SnGeSe<sub>2</sub> in Pmc2<sub>1</sub>, atomically thin sheet, number of layers: 3 / PBE0@PBE / calculated smallest valence-to-conduction band gap at the same k-point 1.566 eV
hexagonal Ge2Sb2Te5 in P-3m1, Sn substituting for Sb, 25% Sn / rVV10 / lattice parameter a 4.333 Å / cell parameter along the c axis 17.38 Å / average bond length at the dopant site (6 nearest neighbors) 3.193 Å / relative variation of the volume per atom -0.660 %
GaAlO<sub>3</sub> in P-1, cadmium at the aluminum position, 1 out of 6 / MACE-MPA-0+D3(BJ) (machine-learned potential) / substitution energy 6.59 eV
Si<sub>5</sub>C in C2/m / RPBE / mean density of states in a window of roughly ±0.4 eV centred on E<sub>F</sub> 0.093 states/eV per atom
Ga<sub>2</sub>SeS in P3m1, atomically thin sheet, number of layers: 2 / DFT (r2SCAN) / electron affinity (EA) 3.67 eV
WTiSe<sub>4</sub> in P-6m2, neutral selenium monovacancy (next to 3 Ti), 24 atoms per supercell, pure elements as reference / rev-vdW-DF2 / defect formation enthalpy ΔH<sub>f</sub> 1.49 eV
Sr2Ni2SiGe in Pmm2, neutral Ge vacancy, 24-atom cell / BLYP / mean density of states in a window of roughly ±0.4 eV centred on E<sub>F</sub> 0.727 states/eV per atom
VW2CN2 in Amm2, (010) surface, 7.1 Å film / PET-OMat-S (machine-learned potential) / γ<sub>surf</sub> 2.57 J/m2
PdNi in C2/m / DFT (PBEsol) / smallest interatomic separation 2.466 Å
zincblende CdS in F-43m, (1 1 0) surface plane, t<sub>film</sub> = 8.2 Å / DFT (PBEsol) / ionization potential 6.00 eV; vs expt.: CdS (phase not stated): ionisation energy = 6.7 eV (single crystal, (110) face, 1x1 surface)
Ga<sub>2</sub>AsSb in Pmc2<sub>1</sub>, (0 1 0) surface plane, t<sub>film</sub> = 7.3 Å / DFT (PBE) / γ<sub>surf</sub> 0.38 J/m2
InGaSe<sub>2</sub> in Cm, atomically thin sheet, 1-layer slab / PBE0@PBE / calculated bandgap energy 3.06 eV
BaCaSn<sub>2</sub>O<sub>6</sub> in Fm-3m / SevenNet-0 (machine-learned potential) / Debye temperature (elastic) 503.1 K
K2PtCl6-type Rb<sub>2</sub>TeCl<sub>6</sub>, (1 1 1) surface plane, t<sub>film</sub> = 12.2 Å / DFT (r2SCAN) / γ<sub>surf</sub> 0.08 J/m2
Ti<sub>2</sub>SeS in Imm2, niobium at the titanium position, 1 out of 16 / DFT (r2SCAN) (remark: doubtful: it includes the strain energy of another functional's geometry) / substitution energy 0.99 eV
SnGeBi<sub>2</sub>Sb<sub>2</sub>Te<sub>8</sub> in P2 / PW91 (remark: doubtful: it includes the strain energy of another functional's geometry) / E<sub>form</sub> -0.09 eV/atom
CaMg<sub>5</sub>W<sub>2</sub>O<sub>12</sub> in P-1 / MACE-MPA-0 (machine-learned potential) / B<sub>0</sub> 130 GPa
pyrite-type OsSe<sub>2</sub>, (0 0 1) surface plane, t<sub>film</sub> = 8.9 Å / DFT (PBEsol) / electron affinity (EA) 4.56 eV
L10 NiCu in P4/mmm, (110) surface, 7.1 Å film / DFT (PBE) (remark: doubtful) / mean density of states in a window of roughly ±0.2 eV centred on E<sub>F</sub> 1.404 states/eV per atom
CdCl<sub>2</sub>, antimony at the cadmium position in a sheet, Sb doping level: 14.3% / DFT (PBEsol) / ionization potential 4.43 eV
PbSb2O6-type SrSb<sub>2</sub>O<sub>6</sub> / DFT (PBEsol) / highest zone-center phonon frequency of the computed cell 647.6 cm^-1
rocksalt PbSe in Fm-3m, (0 0 1) surface plane, t<sub>film</sub> = 15.3 Å / HSE03 / ionization potential 4.60 eV
Mg<sub>2</sub>CdZnO<sub>4</sub> in P3m1, (11-20) surface plane, t<sub>film</sub> = 5.1 Å / DFT (PBE) / mean NN distance 1.956 Å / slab thickness d between the centres of the outermost atoms 3.763 Å / smallest interatomic separation 1.887 Å
Ge<sub>7</sub>Sn<sub>3</sub> in Imm2 / DFT (PBE) / V/N 27.6 Å3/atom
Mo in Im-3m, (001) surface, 7.9 Å film / DFT (PBE) / mean density of states in a window of roughly ±0.2 eV centred on E<sub>F</sub> 1.431 states/eV per atom
B2AsSb in P3m1, (11-20) surface, 5.3 Å film / DFT (PBE) / mean NN distance 2.086 Å / slab thickness d between the centres of the outermost atoms 4.085 Å / smallest interatomic separation 1.995 Å
ScZnSi in P-6m2 / DFT (r2SCAN) (remark: doubtful: it relaxed to a cell whose proportions differ from the given one's by over 8%) / mean density of states in a window of roughly ±0.4 eV centred on E<sub>F</sub> 0.505 states/eV per atom
MnP in Pnma, (100) surface, 7.7 Å film / DFT (PBEsol) / mean density of states in a window of roughly ±0.2 eV centred on E<sub>F</sub> 0.856 states/eV per atom / spin polarization near the Fermi level -7.25 % / maximum site-projected spin moment 2.134 Bohr magnetons
Si5C2Ge3 in I-4m2, (100) surface, 5.4 Å film / optB88-vdW / mean density of states in a window of roughly ±0.2 eV centred on E<sub>F</sub> 0.505 states/eV per atom
PtNiGe<sub>2</sub> in Pmn2<sub>1</sub>, (0 1 0) surface plane, t<sub>film</sub> = 11.2 Å / RPBE (remark: doubtful: it includes the strain energy of another functional's geometry) / γ<sub>surf</sub> 1.38 J/m2
cubic AlP, (1 1 0) surface plane, t<sub>film</sub> = 5.8 Å / DFT (r2SCAN) / electron affinity (EA) 5.12 eV
SnGeO4 in P-421m, (100) surface, 4.6 Å film / optB88-vdW / electron affinity (EA) 5.96 eV